Calculated properties

Ag2Cu4BiAsSe8 (Amm2) by r2SCAN -> average distance from Bi to its 4 nearest neighbors 2.698 Å